- clean RuAl(110) slab, C atom (in CO; bonded to O, and to Ru of the surface) of reacted COS (split into CO (on Ru) and S (on Al and Ru)), at a coverage of 1.00/nm²: PBEsol ΔSCF on r2SCAN+rVV10 geometries (remark: its lab check passed, but had no case like this; other products may be lower) C 1s binding energy (referenced to the Fermi level, calibrated to one measured line) 285.72 eV
- TiN(111) covered by 2/3 ML O + 1/3 ML OH, both on the N sites that continue the bulk lattice, C atom (bonded to H and 2 C) of intact adsorbed hexafluoroacetylacetone (enol), at a coverage of 1.08/nm²: PBEsol ΔSCF on r2SCAN+rVV10 geometries (remark: its lab check passed, but had no case like this; an idealized termination; a bond of the surface opens) C 1s binding energy (referenced to the Fermi level, calibrated to one measured line) 284.76 eV
- bare β-Si3N4(0001), C atom (bonded to H and 2 C, and to N of the surface) of intact adsorbed RuCp2, coverage 0.67 per nm²: HSE06 ΔSCF on r2SCAN+rVV10 geometries (remark: its lab check passed, but had no case like this; the surface is metastable, as it has a lower form; partly dissociated, with a bond stretched by over 18%) C 1s binding energy (referenced to the vacuum level of the adsorbate-free surface, calibrated to one measured line) 291.58 eV
- gaseous 1-dimethylamino-2-propanol (Hdmap), C atom (bonded to H, O and 2 C), isolated gas-phase molecule: r2SCAN ΔSCF on r2SCAN+rVV10 geometries C 1s ionization potential (IP, relative to vacuum, aligned to one experimental line) 291.87 eV, XPS chemical shift of C 1s vs. C bonded to 4 H in CH4(g) 1.03 eV, initial-state contribution to the carbon 1s chemical shift from carbon with 4 bonded hydrogen neighbours in CH4 vapour 1.86 eV, C 1s final-state shift (screening part only) vs. C bonded to 4 H in CH4(g) -0.83 eV